| Formula | Space group | Functional | Formation energy [eV per atom] |
|---|---|---|---|
| ScW2Tc3 | #123 | r²SCAN | -0.20 |
| C18H12CoN2S2 | P21/c | r2SCAN+rVV10 | 0.00 |